Simulation summary

Compound & Symmetry & Case & lab value & Method & Calculated band gap [eV] \\
\hline
HfVO₄ & P2₁/c & - & - & PBEsol & 0.00 \\
fluorite-type PtAl₂(311) & Fm-3m & 3.6 Å slab & bulk PtAl2 (Fm-3m): band gap 0 eV (a metal, no gap) & HSE06 & 0.00 \\
HoAu₂(100) & I4/mmm & 3.7 Å slab & - & PBEsol & 0.00 \\
Sr₂La₄Sn₃O₂(101) & I4/mmm & 14.5 Å slab & - & r2SCAN-L & 0.00 \\